[PBEsol + Landauer transport] Ni at the Σ11 (113)[1-10] STGB of Rh (fcc), substituted for Rh, areal solute concentration 1.19 atoms/nm² (remark: the same calculation in r2SCAN missed its lab check on pure metals' clean boundaries; what a magnetic solute adds depends strongly on the functional; the functionals differ on the solute's moment; may not be converged; its magnetic state is unsure): change in specific resistance relative to the clean grain boundary = 0.016 fΩ m², resistance-area product = 0.217 fΩ m², mean electron reflection probability = 33.7 %, Landauer conductance per unit area = 1.556 ×10¹⁵ S/m²
[r2SCAN + Landauer transport] Ti solute at the fcc Cu Σ3 (112)[1-10] STGB, substituted for Cu, areal solute concentration 6.39 atoms/nm² (remark: this method missed its lab check on pure metals' clean boundaries; the solute changed the boundary's structure; may not be converged): change in specific resistance relative to the clean grain boundary = 0.44 fΩ m², resistance-area product = 0.545 fΩ m², mean electron reflection probability = 38.1 %, Landauer conductance per unit area = 0.6984 ×10¹⁵ S/m²
[r2SCAN + Landauer transport] hcp Ru Σ7 (21-30)[0001] symmetric tilt GB with Ag at the boundary, substituted for Ru, areal solute concentration 1.64 atoms/nm² (remark: this method missed its lab check on pure metals' clean boundaries; may not be converged): change in specific resistance relative to the clean grain boundary = 0.157 fΩ m², resistance-area product = 0.733 fΩ m², mean electron reflection probability = 51.8 %, Landauer conductance per unit area = 0.7068 ×10¹⁵ S/m²
[PBEsol + Landauer transport] solute C at the Σ11 (332) [1-10] symmetric tilt boundary of a bcc Mo bicrystal, interstitially segregated, 1.07 solute atoms per square nanometre (remark: the same calculation in r2SCAN missed its lab check on pure metals' clean boundaries; may not be converged): change in specific resistance relative to the clean grain boundary = 0.010 fΩ m², resistance-area product = 0.895 fΩ m², mean electron reflection probability = 52.8 %, Landauer conductance per unit area = 0.5892 ×10¹⁵ S/m²
[LAK + Landauer transport] S-on-Al substitutional defect at a CsCl-type RuAl Σ5 (310)[001] symmetric tilt CSL boundary, areal solute density 1.18 atoms/nm² (remark: the same calculation in r2SCAN missed its lab check on pure metals' clean boundaries; may not be converged): change in specific resistance relative to the clean grain boundary = 0 fΩ m², resistance-area product = 2.56 fΩ m², mean electron reflection probability = 76.9 %, Landauer conductance per unit area = 0.3000 ×10¹⁵ S/m²
[r2SCAN + Landauer transport] O solute at the Ir Σ5(210)[001] STGB (fcc), interstitially segregated, 1.21 solute atoms per square nanometre (remark: this method missed its lab check on pure metals' clean boundaries; may not be converged): change in specific resistance relative to the clean grain boundary = 0.072 fΩ m², resistance-area product = 0.530 fΩ m², mean electron reflection probability = 52.1 %, Landauer conductance per unit area = 0.9829 ×10¹⁵ S/m²
[PBEsol + Landauer transport] interstitial C at the Σ9 (221)[1-10] symmetric tilt grain boundary in fluorite CoSi2, areal solute density 2.36 atoms/nm² (remark: the same calculation in r2SCAN missed its lab check on pure metals' clean boundaries; may not be converged): change in specific resistance relative to the clean grain boundary = -0.32 fΩ m², resistance-area product = 1.58 fΩ m², mean electron reflection probability = 56.4 %, Landauer conductance per unit area = 0.3575 ×10¹⁵ S/m²